Computed values

r²SCAN+D4 run on AuSb2 (space group Pa-3), (001) surface, 6.8 Å film (remark: doubtful: the cells may differ in a second way, such as a distortion that only some of them made, so their differences needn't come from the stated change) finished: electronic density of states near the Fermi level (within about 0.2 eV) = 0.613 states/eV per atom
DFT (LDA) run on LiAlPI (space group R3m, #160) (remark: doubtful) finished: electronic density of states near the Fermi level (within about 0.2 eV) = 0.154 states/eV per atom
DFT (LDA) run on Fe2PBr (space group P4mm, #99) finished: electronic density of states near the Fermi level (within about 0.2 eV) = 0.712 states/eV per atom, average electron speed at the Fermi level = 2.522 10⁵ m/s, spin polarisation of the electronic states near the Fermi level = -27.40 %, largest local spin magnetic moment μ_spin = 2.149 Bohr magnetons
revPBE run on NaHg2 (space group P6/mmm) finished: electronic density of states near the Fermi level (within about 0.2 eV) = 0.314 states/eV per atom, average electron speed at the Fermi level = 10.48 10⁵ m/s
DFT-PBEsol run on VMoC (space group I-4m2, #119), (1 0 0) facet, film 8.3 angstroms in thickness finished: electronic density of states near the Fermi level (within about 0.2 eV) = 0.914 states/eV per atom
DFT (LDA) run on titanium (space group P6/mmm, #191) finished: electronic density of states near the Fermi level (within about 0.2 eV) = 0.974 states/eV per atom, average electron speed at the Fermi level = 2.425 10⁵ m/s
LDA (VWN) run on titanium monosilicide (space group Cmmm, #65), (0 1 0) facet, film 6.2 angstroms in thickness finished: electronic density of states near the Fermi level (within about 0.2 eV) = 0.748 states/eV per atom
DFT-PBE run on SnSiGe2 (space group P3m1) finished: electronic density of states near the Fermi level (within about 0.2 eV) = 0.080 states/eV per atom
WC run on MoTi (space group Pm-3m), (110) surface, 11.1 Å film finished: electronic density of states near the Fermi level (within about 0.2 eV) = 1.352 states/eV per atom
DFT-PBE run on RuPtO4 (space group Cmmm, #65), (1 0 0) facet, film 12.9 angstroms in thickness finished: electronic density of states near the Fermi level (within about 0.2 eV) = 0.569 states/eV per atom, spin polarisation of the electronic states near the Fermi level = 11.50 %, largest local spin magnetic moment μ_spin = 0.707 Bohr magnetons
DFT-r2SCAN run on CdNiSe2 (space group R3m, #160) finished: electronic density of states near the Fermi level (within about 0.2 eV) = 0.450 states/eV per atom, average electron speed at the Fermi level = 3.545 10⁵ m/s, spin polarisation of the electronic states near the Fermi level = -32.45 %, largest local spin magnetic moment μ_spin = 1.159 Bohr magnetons
DFT-PBE run on LaGeSi (space group I-4m2), (100) surface, 8.6 Å film finished: electronic density of states near the Fermi level (within about 0.2 eV) = 0.496 states/eV per atom
DFT-PBEsol run on CoCu (space group P-6m2, #187) finished: electronic density of states near the Fermi level (within about 0.2 eV) = 1.036 states/eV per atom, average electron speed at the Fermi level = 3.087 10⁵ m/s, spin polarisation of the electronic states near the Fermi level = -65.65 %, largest local spin magnetic moment μ_spin = 1.563 Bohr magnetons
PBE+D3(BJ) run on LaSbTe (space group P4/nmm) (remark: doubtful) finished: electronic density of states near the Fermi level (within about 0.2 eV) = 0.162 states/eV per atom
PBE+D3(BJ) run on InAl2 (space group P-3m1, #164), (10-10) facet, film 13.3 angstroms in thickness finished: electronic density of states near the Fermi level (within about 0.2 eV) = 0.445 states/eV per atom
DFT-r2SCAN run on HfSeTe (space group P-3m1, #164) finished: electronic density of states near the Fermi level (within about 0.2 eV) = 0.127 states/eV per atom
optB86b-vdW run on PdCo2Si6 (space group P-3m1, #164), (10-10) facet, film 9.8 angstroms in thickness (remark: doubtful) finished: electronic density of states near the Fermi level (within about 0.2 eV) = 0.437 states/eV per atom
DFT-PBEsol run on indium bismuthide (space group P63/mmc, #194), (10-10) facet, film 14.4 angstroms in thickness finished: electronic density of states near the Fermi level (within about 0.2 eV) = 0.557 states/eV per atom
RPBE run on VNbO4 (space group I-4m2, #119) finished: electronic density of states near the Fermi level (within about 0.2 eV) = 0.546 states/eV per atom, spin polarisation of the electronic states near the Fermi level = 89.82 %, largest local spin magnetic moment μ_spin = 1.689 Bohr magnetons
LDA (VWN) run on TiPtSTe3 (space group Pm, #6), isolated sheet, 1 ML finished: electronic density of states near the Fermi level (within about 0.2 eV) = 0.280 states/eV per atom
DFT-PBE run on Fe3PtNi2 (space group Cmmm, #65) finished: electronic density of states near the Fermi level (within about 0.2 eV) = 0.617 states/eV per atom, spin polarisation of the electronic states near the Fermi level = -48.48 %, largest local spin magnetic moment μ_spin = 2.790 Bohr magnetons
DFT-r2SCAN run on B20 nickel monosilicide, (0 0 1) facet, film 8.9 angstroms in thickness finished: electronic density of states near the Fermi level (within about 0.2 eV) = 0.284 states/eV per atom
DFT-r2SCAN run on GeGaSbTe4 (space group R3m, #160), isolated sheet, 2 layers thick (remark: doubtful) finished: electronic density of states near the Fermi level (within about 0.2 eV) = 0.607 states/eV per atom
r²SCAN+D3(BJ) run on TiRuO4 (space group Cmmm, #65) finished: electronic density of states near the Fermi level (within about 0.2 eV) = 0.391 states/eV per atom, spin polarisation of the electronic states near the Fermi level = -89.66 %, largest local spin magnetic moment μ_spin = 1.139 Bohr magnetons